Simulation summary

Cl12InK4Ta (space group R-3m) by DFT-PBEsol → volume per atom 28.3 Å³ per atom